formula & symmetry & case & method & remark & result & measured \\
\hline
AgCrSe2 & R3m & +0.5% biaxial strain in the (0001) plane & PBE & - & ε_⊥ (normal to the (0001) plane) -0.403 % & - \\
monoclinic GeSi2N4 & P2_1/m, monoclinic & ε_[010] = -1.6%, uniaxial & PBEsol & - & a-axis lattice constant 7.768 Å; b 2.917 Å; c-axis length 7.799 Å; mass per unit volume 3.998 g/cm³; mean distance to the closest neighbouring atom 1.745 Å; shortest N nearest-neighbour distance 1.732 Å & - \\
tetragonal CoPt6Si & P4/mmm, tetragonal & under an applied pressure of 1.5 GPa & SevenNet-0 (machine-learned potential) & - & volume per atom 15 Å³/atom & - \\
GeSe & - & two-dimensional structure, in-plane ε_xx = ε_yy = +1% & HSEsol & - & computed E_g^dir 1.317 eV & - \\
NbZn2 & Fd-3m & - & PBE & - & polycrystalline longitudinal sound velocity 5.592 km/s; aggregate shear-wave velocity V_S 3.234 km/s; Debye temperature Θ_D from the average sound velocity 432.6 K & - \\
orthorhombic HfFeTlF7 & Cmcm, orthorhombic & - & PBE+U & - & magnetic moment per atom 0.4 μB/atom & - \\
rhombohedral Nb2Si3C5 & R3m, rhombohedral & - & PET-OMAD-S (machine-learned potential) & - & E_form 0.0 eV/atom & - \\
tetragonal ZnAgPt6 & P4/mmm, tetragonal & ε_[100] = -0.5%, uniaxial & PBEsol & - & volume per atom 15 Å³/atom & - \\
MnFe4 & I4/mmm & +2% biaxial strain in the (001) plane & PBE & doubtful & a-axis lattice constant 2.495 Å; c-axis length 18.66 Å; mass per unit volume 7.957 g/cm³; mean distance to the closest neighbouring atom 2.495 Å; shortest Mn nearest-neighbour distance 2.495 Å; distance from Mn to its farthest first-shell neighbor 2.495 Å & - \\
rutile HfO2 & - & - & HSE06 & - & computed E_g^dir 5.552 eV & HfO2 (phase not stated): smallest direct gap = 5.9 eV \\
orthorhombic SnGeSi2O8 & Pmmm, orthorhombic & - & rSCAN & - & E_form -2.2 eV/atom & - \\
tetragonal Ni2Pt3Fe5 & P4/mmm, tetragonal & (100)-plane biaxial strain: -1.5% & PBEsol & - & magnetic moment per atom 1.6 μB/atom & - \\